Simulation summary

When P on O's site in beta-Ga2O3 [C2/m] (on the O site with 3 Ga neighbours at a mean 1.91 Å, net spin 1 μB at charge +2 and 0 μB at charge +1, in a metastable form at charge +1) is calculated with DFT-r2SCAN (remark: one charge is never the lowest (negative U); the host also self-traps holes; such energies were too low in their lab check), the vertical emission energy if radiative (hole capture at charge +1) is 0.30 eV and the vertical photoionization energy (hole release from charge +2) is 2.44 eV.

When the [Ga(C2O4)3]³⁻ anion in water (octahedral, singlet, ligand bound by 6 carboxyl O; ligand, in any protonation state: oxalate) is calculated with ωB97M-V/SMD//B3LYP-D4 with 12 explicit outer waters, the total intrinsic atomic orbital charge on the outer waters is -0.67 e.

When the reaction Sn-O + H2 → Sn-H + H-O of one molecule with one Sn-O bond in SnO2 in the amorphous state (one representative bond, d(Sn–O) = 2.03 Å, forming ∠Sn–O–Sn = 107° and 127°, attacked Sn bound to 6 O, leaving O to 3 Sn) is calculated with PBE0-D3(BJ) on r2SCAN+rVV10 geometries (remark: not checked against measurements; a learned potential made the glass; the search is unsure in glasses with a metal), the energy of the molecule beside the bond before it reacts (relative to the free gas and the empty glass) is 0.27 eV.

We ran DFT-r2SCAN on an In atom (bonded to 6 O; 2.66 Å from the defect) at interstitial H (charge -1; as a hydroxyl; nearest metals Ga at 2.5 Å, In at 2.7 Å, Ga at 3.1 Å, In at 3.2 Å and Ga at 3.2 Å) in a-In-Ga-O (cation ratio In:Ga = 1:2) (remark: not checked against measurements; a learned potential made the glass; the structure isn't a minimum in HSE06; metals trap two of the electrons, and in HSE06 such forms are almost never as stable as charge +1; includes a lasting rearrangement of the glass; without the cell's charged background, about 0.2 eV higher per unit of positive charge; with the core hole its sign may differ) and found that its initial-state In 1s binding-energy shift (relative to its element's mean in the defect-free film) is -0.59 eV and its initial-state In 1s binding-energy shift (relative to the same atom without the defect) is -0.56 eV.

When an O atom (bonded to 3 In and 1 Zn; 3.44 Å from the defect) at interstitial H (charge -1; as a hydroxyl; nearest metals In at 2.5 Å, Zn at 2.5 Å, In at 2.6 Å, In at 2.7 Å and In at 3.0 Å) in a-In-Zn-O (cation ratio In:Zn = 2:1) is calculated with HSE06 on r2SCAN geometries (remark: such values missed their lab check; a learned potential made the glass; it may ionize in a larger cell; metals trap two of the electrons, and in HSE06 such forms are almost never as stable as charge +1; the sign means little, as η is near 1), the quadrupole coupling C_Q of ¹⁷O is -1.44 MHz.

When an O atom (bonded to 4 In; 3.01 Å from the defect) at an O vacancy holding two H (charge 0; as two H on metals; the missing O was bonded to 3 In; nearest metals In at 2.0 Å, In at 2.1 Å, In at 2.2 Å, In at 3.3 Å and Zn at 3.3 Å) in a-In-Zn-O (cation ratio In:Zn = 5:1) is calculated with DFT-r2SCAN (remark: not checked against measurements; a learned potential made the glass; with the core hole its sign may differ), the initial-state O 1s binding-energy shift (relative to its element's mean in the defect-free film) is 0.07 eV and the initial-state O 1s binding-energy shift (relative to the same atom without the defect) is 0.05 eV.

We ran r2SCAN+rVV10//rev-vdW-DF2 on SiH3SiH2SiH2 on the Si-terminated PtSi(011) surface (axes b < a < c) with a precoverage of 6.3 Cl per nm² (surface cell area 1.58 nm²) (remark: the same calculation in rev-vdW-DF2 missed its lab check on clean surfaces) and found that its formation energy (against SiH4(g) and H2(g)) is -0.02 eV and its change in adsorption energy from the clean surface (positive if weaker) is 1.17 eV.

When an O atom (bonded to 3 In and 1 Ga; to 2 In and 1 Ga without the defect; 3.12 Å from the defect) at an O vacancy with one H 2.9 Å away (charge -1; as H on metal; the missing O was bonded to 2 In, 1 Ga and 1 Zn; the metals nearest to the vacant site are Ga at 1.4 Å, In at 2.0 Å, In at 2.2 Å, Zn at 2.4 Å and Ga at 3.2 Å) in amorphous In-Ga-Zn oxide (In:Ga:Zn = 3:1:1) is calculated with LAK on r2SCAN geometries (remark: such values missed their lab check; a learned potential made the glass; the structure isn't a minimum in HSE06; it may ionize in a larger cell; metals trap two of the electrons, and in HSE06 such forms are almost never as stable as charge +1), the quadrupole coupling C_Q of ¹⁷O is 2.95 MHz.

When the attack of H3PO4(aq) that breaks the Si–N bond of SiF3-NHSiH3 (a cluster representing silicon nitride) (1 extra explicit H2O, 1 M etchant, associative mechanism) is calculated with DLPNO-CCSD(T)/CBS//B3LYP-D4 plus ωB97M-V/SMD solvation (remark: this method missed its lab check), the Gibbs energy of the reactant complex relative to the separated reactants (25 °C) is 24.9 kJ/mol, the Gibbs energy of the first transition state relative to the separated reactants (Si-O forms, 25 °C) is 35.6 kJ/mol, the Gibbs energy of the first intermediate relative to the separated reactants (adduct, 25 °C) is 17.2 kJ/mol, the Gibbs energy of the second transition state relative to the separated reactants (H transfer, 25 °C) is 35.1 kJ/mol, the Gibbs energy of the second intermediate relative to the separated reactants (adduct, 25 °C) is -6.0 kJ/mol and the Gibbs energy of the third transition state relative to the separated reactants (Si-O forms, 25 °C) is 8.1 kJ/mol.

We ran PBE0-D3(BJ)//ωB97X-D3(BJ) on the gas-phase dissociative ionization e⁻ + ZrCl3(NMe2) → ZrCl3 + NMe2⁺ (rearranged) + 2 e⁻ (remark: not checked against measurements) and found that its thermochemical threshold energy at 0 K is 9.65 eV.

When W on Hf's site next to a vacancy of O in monoclinic HfO2 [P21/c] (on the O site with 4 Hf neighbours at a mean 2.20 Å, net spin 2 μB at charge +2 and 1 μB at charge +1, in a metastable form at charge +2) is calculated with DFT-HSE06 (remark: such values missed their lab check), the emission width at 0 K (electron capture at charge +2) is 0.48 eV.

We ran DFT-PBEsol on perovskite-phase BaTiO3 with Nd occupying 3 of the Ba sites and Al occupying 3 of the Ti sites in 8 formula units (one SQS supercell relaxed to zero stress, P1 symmetry) (remark: not checked against measurements) and found that its lowest zone-center optical phonon (40-atom cell, no LO-TO splitting) is 47 cm-1 and its highest zone-center optical phonon (40-atom cell, no LO-TO splitting) is 802 cm-1.